Computed values

| crystal | space group | case | functional | remark | result |
|---|---|---|---|---|---|
| RuNbO4 | Cmmm, #65 | (001) plane strained biaxially by +2% | SevenNet-0 (machine-learned potential) | - | E(ε) − E(0) 5.465 meV atom⁻¹; mean biaxial stress (tension positive) 3.738 GPa |
| TiN (titanium nitride) | - | [110]–[001] shear strain: +3.6% | revTPSS | - | density of states within about 0.2 eV of the Fermi energy 0.411 states/eV per atom; average band velocity magnitude at E_F 7.167 10⁵ m/s; E(ε) − E(0) 5.901 meV atom⁻¹; shear stress component 5.530 GPa |
| ordered As2S1.5Se1.5 | Cm, #8 | (100) plane strained biaxially by -1.5% | PBE+D3(BJ) | - | E(ε) − E(0) 3.774 meV atom⁻¹; mean biaxial stress (tension positive) -1.698 GPa |
| Hf2VTiO8 | C222, #21 | - | PBEsol | doubtful | density of states within about 0.4 eV of the Fermi energy 0.269 states/eV per atom; electron spin polarization in an energy window around E_F 92.50 % |
| K2SnGeCl6 | Pm, #6 | (100) plane strained biaxially by +0.75% | LAK | doubtful | directionally averaged hole effective mass (harmonic mean) 0.950 m_e |
| SnSi2Ge3 | I-4m2, #119 | (001) plane strained biaxially by +1% | PBEsol | - | (001) out-of-plane strain -0.818 % |
| Ni9Pt2Mn | P4/mmm, #123 | - | MACE-MPA-0 (machine-learned potential) | - | isotropic shear modulus μ (Hill approximation) 92.57 GPa; E_Hill 240.9 GPa; second-order elastic constant C11 283.9 GPa; second-order elastic constant C12 163.8 GPa; second-order elastic constant C13 162.0 GPa; second-order elastic constant C33 274.3 GPa |
| Sc3AlB2N6 | Cm, #8 | in the unit cell of Ga3AlB2N6 | rev-vdW-DF2 | - | ⟨d_NN⟩ 1.691 Å; average first-shell bond length around the Sc site 2.049 Å |